Within DFT (r2SCAN), cubic ordered Sn₀.₇₅Ge₀.₂₅As (Pm3̄m) is found to have a magnetic moment of 0.0 μB per atom.
perovskite potassium copper trifluoride (I4/mcm) was studied in DFT (r2SCAN), where its magnetic moment equals 0.0 μB per atom.
tetragonal vanadium(III) oxyfluoride (VOF) (I4/m) was studied in r2SCAN+U, where its magnetic moment equals 0.7 μB per atom.
Within r2SCAN+rVV10, orthorhombic MnSnN₂ (Pna2₁) is found to have a magnetic moment of 0.0 μB per atom.
Within DFT (r2SCAN), orthorhombic Cs₂HgSiSe₄ (Fddd) is found to have a magnetic moment of 0.0 μB per atom.
CsGe2Cl5 (Pmn21) was studied in r2SCAN+rVV10, where its magnetic moment equals 0.0 μB per atom.
Within DFT (PBEsol), cubic Os₂TaGa (Fm3̄m) is found to have a magnetic moment of 0.0 μB per atom.
Within r2SCAN+U, h-dysprosium manganite (remark: 4f moments left out; the magnetic order is undecided) is found to have a magnetic moment of 0.3 μB per atom.
Sr2Ca2As2O (I4/mmm) was studied in DFT (r2SCAN), where its magnetic moment equals 0.0 μB per atom.
LiCoGa2 (Fm-3m) was studied in r2SCAN+rVV10 (remark: the magnetic order is undecided), where its magnetic moment equals 0.0 μB per atom.
Within r2SCAN+U, hexagonal HfTi₅O₆ (P6̄) is found to have a magnetic moment of 0.0 μB per atom.
Within DFT (r2SCAN), tetragonal TiW₅Ru₃Sn (P4/nmm) is found to have a magnetic moment of 0.0 μB per atom.
Within DFT (r2SCAN), hexagonal Mg₂TiO₃ (P6₃/mmc) is found to have a magnetic moment of 0.0 μB per atom.
orthorhombic NdScTe₆ (Pmmn) was studied in r2SCAN+rVV10 (remark: 4f moments left out), where its magnetic moment equals 0.0 μB per atom.
monoclinic Ge₃As₂P (C2/m) was studied in rev-vdW-DF2, where its magnetic moment equals 0.0 μB per atom.
Within DFT (r2SCAN), hexagonal Ba₃HfSn₂S₉ (P6₃/mmc) is found to have a magnetic moment of 0.0 μB per atom.
orthorhombic SrCaAgInAs₂H₂ (Pmna) was studied in DFT (r2SCAN), where its magnetic moment equals 0.0 μB per atom.
Within DFT (r2SCAN), Mn4GaS5 (I4/m) is found to have a magnetic moment of 0.0 μB per atom.
Within r2SCAN+rVV10, orthorhombic bismuth triselenide (Bi₂Se₃) (Fddd) is found to have a magnetic moment of 0.0 μB per atom.
cubic Fe₇Ga₁₂Al₁₂ (Pm3̄) was studied in DFT (r2SCAN), where its magnetic moment equals 0.0 μB per atom.
trigonal ordered W₀.₅Mo₀.₅Se₁.₅S₀.₅ (P3m1) was studied in rev-vdW-DF2, where its magnetic moment equals 0.0 μB per atom.
monoclinic titanium(II) oxide was studied in DFT (PBEsol), where its magnetic moment equals 0.0 μB per atom.
tetragonal Ta₃ReC₂ (P4mm) was studied in DFT (r2SCAN), where its magnetic moment equals 0.0 μB per atom.
orthorhombic LiAl₃Si₆ (Pmma) was studied in DFT (r2SCAN), where its magnetic moment equals 0.0 μB per atom.
orthorhombic NiNb₄Te₄ (Pbam) was studied in r2SCAN+rVV10 (remark: the magnetic order is undecided), where its magnetic moment equals 0.0 μB per atom.
orthorhombic TaVO₄ (Cmmm) was studied in r2SCAN+U, where its magnetic moment equals 0.0 μB per atom.
hexagonal Sr₁₆NiGa₄Si₂₇ (P6̄m2) was studied in r2SCAN+rVV10, where its magnetic moment equals 0.0 μB per atom.
cubic Ru₃Sn₄Sb₃ (Im3̄m) was studied in DFT (r2SCAN), where its magnetic moment equals 0.0 μB per atom.
Within DFT (r2SCAN), Cs3LiSi4As4Te4 (R3m) is found to have a magnetic moment of 0.0 μB per atom.
Within r2SCAN+U, monoclinic Pr₄Cu₄O₁₁ (P2/m) (remark: 4f moments left out) is found to have a magnetic moment of 0.0 μB per atom.
trigonal CaTa₃ON₅ (P3₂) was studied in hybrid DFT (HSE06), where its magnetic moment equals 0.0 μB per atom.
Within DFT (r2SCAN), tetragonal gallium orthovanadate (GaVO₄) (I4̄) is found to have a magnetic moment of 0.0 μB per atom.